Crystal, Space group, Functional, μ_spin(V) [Bohr magnetons]
LaVI5O16, "P2_1/c, #14", PBE+U, 0.71